DFT results

omega-titanium, -1.2% uniaxial strain parallel to [1-100]; r²SCAN; mean transverse strain 0.291 %
C4MoTi3 in R-3m, #166; optB88-vdW; volume 10 Å³/atom